Calculated properties

We ran r2SCAN on V$_{2}$MoAu (space group #129) and found that its ε$_{2}$ at 0.5 eV excluding the intraband (Drude) term is 80, its ε$_{2}$ at 0.75 eV excluding the intraband (Drude) term is 67, its ε$_{2}$ at 1 eV excluding the intraband (Drude) term is 60, its ε$_{2}$ at 1.25 eV excluding the intraband (Drude) term is 55, its ε$_{2}$ at 1.5 eV excluding the intraband (Drude) term is 47 and its ε$_{2}$ at 2 eV excluding the intraband (Drude) term is 35.

When Ag$_{2}$InGeS$_{4}$ (space group #82) is calculated with r2SCAN, the ε$_{2}$ at 3 eV excluding the intraband (Drude) term is 4.9 and the ε$_{2}$ at 5 eV excluding the intraband (Drude) term is 6.8.

We ran r2SCAN on Ni$_{2}$IrGa (space group #123) and found that its ε$_{2}$ at 0.5 eV excluding the intraband (Drude) term is 88, its ε$_{2}$ at 0.75 eV excluding the intraband (Drude) term is 52, its ε$_{2}$ at 1 eV excluding the intraband (Drude) term is 48, its ε$_{2}$ at 1.25 eV excluding the intraband (Drude) term is 35, its ε$_{2}$ at 1.5 eV excluding the intraband (Drude) term is 24 and its ε$_{2}$ at 2 eV excluding the intraband (Drude) term is 20.

We ran r2SCAN on MnNi$_{6}$Ge (space group #123) and found that its ε$_{2}$ at 0.5 eV excluding the intraband (Drude) term is 56, its ε$_{2}$ at 0.75 eV excluding the intraband (Drude) term is 41, its ε$_{2}$ at 1 eV excluding the intraband (Drude) term is 40, its ε$_{2}$ at 1.25 eV excluding the intraband (Drude) term is 34, its ε$_{2}$ at 1.5 eV excluding the intraband (Drude) term is 32 and its ε$_{2}$ at 2 eV excluding the intraband (Drude) term is 29.

When TiNb3N4 (space group Pm-3m) is calculated with r2SCAN, the ε$_{2}$ at 3 eV excluding the intraband (Drude) term is 2.0 and the ε$_{2}$ at 5 eV excluding the intraband (Drude) term is 5.4.

We ran r2SCAN on ScCu$_{4}$Ga (space group #216) and found that its ε$_{2}$ at 0.5 eV excluding the intraband (Drude) term is 0.09, its ε$_{2}$ at 0.75 eV excluding the intraband (Drude) term is 7.4, its ε$_{2}$ at 1 eV excluding the intraband (Drude) term is 41, its ε$_{2}$ at 1.25 eV excluding the intraband (Drude) term is 101, its ε$_{2}$ at 1.5 eV excluding the intraband (Drude) term is 78 and its ε$_{2}$ at 2 eV excluding the intraband (Drude) term is 31.

When Pd2AuBi (space group Fm-3m) is calculated with r2SCAN, the ε$_{2}$ at 3 eV excluding the intraband (Drude) term is 15 and the ε$_{2}$ at 5 eV excluding the intraband (Drude) term is 6.1.

We ran r2SCAN on Sc3HgO (space group Pm-3m) and found that its ε$_{2}$ at 3 eV excluding the intraband (Drude) term is 6.2 and its ε$_{2}$ at 5 eV excluding the intraband (Drude) term is 15.